First-principles data

formula & symmetry & system & functional & remark & result \\
\hline
LaRhGe & #12 & - & r²SCAN & - & E_form -0.94 eV atom⁻¹ \\
Cu6BiAsS8 & #216 & - & PET-MAD-S 1.6 (machine-learned potential) & - & shear sound speed (polycrystalline) 2.054 km/s; Debye temperature from elastic wave velocities 257.3 K \\
LuScMn2Fe2C4 & C2 & - & r²SCAN & - & density 7.624 g/cm^3; mean distance to the closest neighbouring atom 1.981 Å; lattice constant a 6.076 Å; unit-cell parameter b 8.663 Å; lattice constant c 5.047 Å; lattice angle β of the conventional cell 126.6 ° \\
3R-CuAlO2 & - & substitutional Br on the O site, 1 out of 14 & GGA-PBEsol & - & substitution energy E_sub 6.37 eV \\
NaGeCl3 & #161 & neutral Cl-site vacancy, 30-atom simulation cell & r²SCAN & - & M_tot per cell 1 Bohr magnetons; maximum site-projected spin moment 0.347 Bohr magnetons \\
HfZrSnS6 & #146 & - & rVV10 & - & minimum optical phonon frequency ω_min at the Γ point (imaginary modes negative) 38.05 cm⁻¹ \\
Cs2KIrF6 & Fm-3m & (110) surface, 6.4 Å film & r²SCAN & - & ionization potential (IP) 3.93 eV \\
GeSi5 & #13 & (001) surface plane, 12.3 Å thick hydrogen-passivated film & HISS & - & computed minimum direct band gap 2.039 eV \\
Sc4IrAl3 & #47 & - & r2SCAN+SOC & - & density of states N(E) averaged over approximately E_F ± 0.4 eV 0.382 states/eV per atom \\
ordered WS1.5Te0.5 & #10 & - & r2SCAN+D3(BJ) & - & harmonic average of the effective mass of holes over crystal directions 0.795 m_e \\
Zr2O & #162 & neutral interstitial O, 27-atom simulation cell & GGA-PBEsol & - & density of states N(E) averaged over approximately E_F ± 0.4 eV 0.437 states/eV per atom \\
MoGaO3 & #15 & (110) surface plane, 13.4 Å thin film & HSE & not the ground state & ionization potential (IP) 5.08 eV \\
CaRuGa2 & #62 & (100) surface plane, 7.3 Å thin film & r2SCAN+SOC & - & vacuum work function 4.12 eV \\
Cu2HgGeSSe3 & #8 & (010) surface plane, 8.0 Å thin film & DFT-LDA & - & ionization potential (IP) 5.59 eV \\
Co13Ni3 & Amm2 & neutral Ni vacancy (next to 10 Co and 2 Ni), 32-atom cell, Ni-rich & GGA-PBEsol & - & E_f 2.13 eV \\
Hf2PtSe4Te2 & #8 & - & PET-OMat-S+D3(BJ) (machine-learned potential) & - & average volume per atom 24.5 Å³ per atom \\
Rb5Cl4I & I4/mmm & (100) surface, 9.6 Å film & WC & - & computed minimum direct band gap 3.548 eV \\
2H-TaS2 & - & substitutional Sb on the S site, 1 out of 16 & M11-L & doubtful: the cells may differ in a second way, such as a distortion that only some of them made, so their differences needn't come from the stated change & density of states N(E) averaged over approximately E_F ± 0.4 eV 0.621 states/eV per atom \\
In6HgTe4 & P-1 & - & MS-PBEl & - & density of states N(E) averaged over approximately E_F ± 0.4 eV 0.348 states/eV per atom \\
Nb2In & #139 & neutral Nb-site vacancy, supercell of 27 atoms, under niobium-rich conditions & r²SCAN & - & E_f 2.20 eV \\
InGeI3 & Cmcm & - & HSE & - & computed largest gap near E_F 2.268 eV; computed HOMO-LUMO gap 2.268 eV \\
Sr2YAsO6 & R-3 & Ge substituting for As, 1 in 4 & HSE & doubtful: it includes the strain energy of another functional's geometry & substitution energy E_sub 1.79 eV \\
Cd2Zn3Hg3S2Te6 & #5 & - & GGA-PBEsol & - & E_form -0.33 eV atom⁻¹ \\
Co8Pt & #139 & - & r²SCAN & - & lattice constant a 7.599 Å; lattice constant c 3.562 Å \\